Computed values

zircon-type yttrium arsenate, (1 1 0)-oriented surface, t_film = 7.5 Å
functional: HSE06@PBE
computed band gap: 5.49 eV

NbTaHf2C4 (C2/m, No. 12), (0 1 0)-oriented surface, t_film = 4.8 Å
functional: GGA-PBE
DOS within ~0.2 eV of EF: 0.563 states/eV per atom

MoW2 (C2/m, No. 12), (1 0 0)-oriented surface, t_film = 9.5 Å
functional: GGA-PBE
DOS within ~0.2 eV of EF: 1.010 states/eV per atom

kesterite copper zinc silicon selenide, Sb atom occupying a Si lattice site, 1 of 4 replaced
functional: GGA-PBEsol
lattice constant a: 5.568 Å
lattice constant c: 11.05 Å
average distance from the dopant site to its 4 nearest neighbors: 2.649 Å
relative change in mean atomic volume: 2.891 %

CoNi3Si4 (Pm), neutral Si-on-Ni antisite (site 3 of 3), 32-atom cell
functional: GGA-PBE
DOS within ~0.4 eV of EF: 0.322 states/eV per atom

indium antimonide, (1 1 0)-oriented surface, t_film = 11.7 Å
functional: LDA
remark: doubtful: it includes the strain energy of another functional's geometry
γ_surf: 0.51 J/m²

L12 PdCu3 (Pm-3m), (111) surface, 10.6 Å film
functional: GGA-PBE
electron work function: 4.87 eV

CuPt-ordered GaP0.5As0.5
functional: PBE0@PBE
computed band gap: 2.13 eV
observed: GaP0.5As0.5 (alloy, F-43m): band gap = 2.05 eV

Ge3SnSi2N8 (Pm, No. 6)
functional: PET-OMat-S (machine-learned potential)
formation enthalpy: -0.34 eV/atom

FeAlF5 (Immm), (100) surface, 3.6 Å film
functional: GGA-PBE
ionisation energy: 5.35 eV

MoSi4C5 (P3m1, No. 156)
functional: WC
DOS within ~0.4 eV of EF: 0.232 states/eV per atom

BiSbTe3 (R3m, No. 160), sheet, 2 ML
functional: PBE+D3(BJ)
remark: doubtful
electron affinity: 4.32 eV

zinc rhodium oxide spinel, neutral Rh antisite on the Zn site, 56 atoms per supercell
functional: HSE
computed maximum gap around the Fermi energy: 2.434 eV
computed HOMO-LUMO energy gap ΔEHL: 2.434 eV
cell spin magnetic moment: 3 Bohr magnetons
largest atomic spin magnetic moment: 2.154 Bohr magnetons
observed: undoped ZnRh2O4 (normal spinel, Fd-3m): band gap = 2.1 eV (approximate value, ligand-field gap)

GeSiO4 (Cmmm), neutral O vacancy (next to 1 Ge and 2 Si), under +1.6% of biaxial strain in the (001) plane ({001} on the underlying tetragonal axes), 24-atom cell
functional: HSE06@PBE
computed maximum gap around the Fermi energy: 4.266 eV
computed HOMO-LUMO energy gap ΔEHL: 4.266 eV

HfSSe (P3m1), sheet, 2 layers
functional: MS2
remark: doubtful: it includes the strain energy of another functional's geometry
cleavage energy Ecl: -0.01 J/m²

AlGa2PAs2 (I-4m2, No. 119), neutral Al antisite on the Ga site, relative to the pure elements, supercell of 30 atoms
functional: PET-MAD-S 1.6+D3(BJ) (machine-learned potential)
E_f: -0.36 eV

Ga3In2As4Sb (R3m, No. 160), (11-20)-oriented surface, t_film = 6.3 Å
functional: r²SCAN
⟨dNN⟩: 2.500 Å
film thickness measured between the outermost atomic centers: 4.937 Å
smallest interatomic separation: 2.418 Å

GaAlIn2O6 (R3, No. 146)
functional: MACE-MPA-0 (machine-learned potential)
remark: doubtful: the cell and its end members may not have kept one structure
mixing energy relative to InAlO3 and InGaO3 in the R32 structure: -1.652 meV/atom

HfTiS2Se2 (Pm)
functional: PBE+D3(BJ)
formation enthalpy: -1.38 eV/atom

KSbS2 (C2/c)
functional: MACE-MPA-0 (machine-learned potential)
mean atomic volume: 31.4 A^3/atom

GaAlB2N4 (P3m1), (11-20) surface, 5.8 Å film
functional: GGA-PBE
γ_surf: 0.23 J/m²

Ru3Ta (Pm-3m, No. 221), neutral interstitial O atom, Ta-rich limit, 32-atom supercell
functional: MACE-MPA-0 (machine-learned potential)
E_f: -0.76 eV

α-PbO2-type germanium dioxide, (1 0 0)-oriented surface, t_film = 6.6 Å
functional: GGA-PBE
γ_surf: 1.30 J/m²

ZnK4P2 (R-3m, No. 166), (11-20)-oriented surface, t_film = 11.3 Å
functional: r²SCAN
electron affinity: 1.83 eV

ordered Mg0.5Cd0.5S (P3m1, No. 156)
functional: HSE06@PBE
computed band gap: 2.85 eV

MnCo (Pm-3m, No. 221), (1 1 0)-oriented surface, t_film = 4.0 Å
functional: GGA-PBE
electron work function: 4.61 eV

In3PAs2 (Pmm2, No. 25), S atom occupying a P lattice site, 1 of 4 replaced
functional: r²SCAN
lattice constant a: 4.282 Å
b lattice parameter: 12.94 Å
lattice constant c: 6.049 Å
average distance from the dopant site to its 4 nearest neighbors: 2.661 Å
relative change in mean atomic volume: 1.478 %

NiCoSi2 (Pmm2, No. 25)
functional: GGA-PBE
DOS within ~0.4 eV of EF: 0.398 states/eV per atom
spin polarisation in the vicinity of the Fermi level: -22.45 %
largest atomic spin magnetic moment: 0.351 Bohr magnetons

TiZrSr2O6 (I4/m, No. 87), (1 0 0)-oriented surface, t_film = 8.5 Å
functional: GGA-PBE
γ_surf: 0.97 J/m²

ZrSiC2 (R3m, No. 160)
functional: GGA-PBEsol
mean atomic volume: 13.1 A^3/atom

Pt4Ir (I4/m, No. 87), (0 0 1)-oriented surface, t_film = 5.9 Å
functional: GGA-PBE
⟨dNN⟩: 2.712 Å
film thickness measured between the outermost atomic centers: 3.847 Å
smallest interatomic separation: 2.689 Å

YLaSe2 (P4/mmm, No. 123)
functional: vdW-DF
computed band gap: 0.00 eV